Simulation summary

a-InGaZnO4 (low density, 4.75 g/cc), O atom (bonded to 1 In, 1 Ga and 1 Zn; 2.69 Å from the defect) at interstitial H (charge +1; as a hydroxyl; nearest metals In at 2.5 Å, In at 2.6 Å, In at 2.7 Å, Zn at 2.9 Å and Ga at 3.2 Å)
functional: HSE06 on r2SCAN geometries
remark: such values missed their lab check; a learned potential made the glass
C_Q(¹⁷O): 5.67 MHz